DFT results

TaNb2C2 (space group R-3m, No. 166), (11-20)-oriented surface, 6.3 Å thin film
functional: DFT (PBEsol)
calculated Eg: 0.00 eV

Ba2SeTe (space group Pmmn, No. 59), (100)-oriented surface, 11.9 Å thin film
functional: hybrid DFT (HSE06)
calculated Eg^dir: 2.159 eV

211 MAX phase Nb2AlC, magnesium replacing aluminum (MgAl), 25% Mg doping
functional: DFT (PBEsol)
N(E) within ~0.4 eV of EF: 0.431 states/eV per atom

Rb2In2As2O (space group C2/m, No. 12), (010)-oriented surface, 4.3 Å thin film
functional: hybrid DFT (HSE06)
calculated Eg: 1.31 eV

Al2B6P2Sb5As (space group Cm, No. 8)
functional: DFT (r2SCAN)
ΔEf: 0.26 eV atom⁻¹

ZrTiSiGe (space group Pm, No. 6), neutral antisite zirconium on the titanium sublattice (ZrTi) (7-fold site), 32-atom simulation cell, with respect to the elemental phases
functional: DFT (PBEsol)
formation energy E_f: -0.40 eV

Hf2NbVN4 (space group Cm, No. 8), (010)-oriented surface, 7.8 Å thin film
functional: DFT (r2SCAN)
N(E) within ~0.2 eV of EF: 0.396 states/eV per atom

Hf2TaSi2 (space group P4/mbm, No. 127), (100)-oriented surface, 16.9 Å thin film
functional: r2SCAN+rVV10
E_surf: 3.06 J/m^2